Computed values

## gallium nitride, Mn replacing Ga next to a native N interstitial, charge 0, spin 5/2, about C1 symmetry, nucleus: N with 1 N at 1.30 Å, 2 Ga at 1.96 to 1.98 Å and 1 Mn at 2.01 Å, part of the defect, 2.01 Å from the atom with the most spin
r²SCAN on HSE06 geometries results
remark: a state with opposed spins is lower; not HSE06's ground state; in a test radical the isotropic part was over 25% off the all-electron value
a$_{iso}$(¹⁴N): 2.25 MHz
¹⁴N anisotropic hyperfine constant b (A∥ = a + 2b): 2.74 MHz

## h-boron nitride (space group P6$_{3}$/mmc), Mg replacing B next to interstitial H, at the measured lattice, charge -1, spin 1/2, about Cs symmetry, nucleus: N with 3 B at 1.45 to 1.51 Å and 1 Mg at 2.25 Å, 1.51 Å from the atom with the most spin
PBEsol on HSE06 geometries results
remark: this charge is never the stable one
a$_{iso}$(¹⁴N): 17.3 MHz
¹⁴N anisotropic hyperfine constant b (A∥ = a + 2b): 1.75 MHz
net unpaired spin inside the atomic Voronoi polyhedron: 0.043 electrons

## aluminum nitride, Ge replacing Al next to Zr replacing Al, charge +1, spin 1/2, about Cs symmetry, nucleus: N with 1 Ge at 1.89 Å and 3 Al at 1.91 to 1.93 Å, 5.02 Å from the atom with the most spin
PBEsol on HSE06 geometries results
remark: this charge is never the stable one
a$_{iso}$(¹⁴N): 10.4 MHz
¹⁴N anisotropic hyperfine constant b (A∥ = a + 2b): 0.49 MHz
e²Qq/h (¹⁴N): 1.73 MHz
net unpaired spin inside the atomic Voronoi polyhedron: 0.013 electrons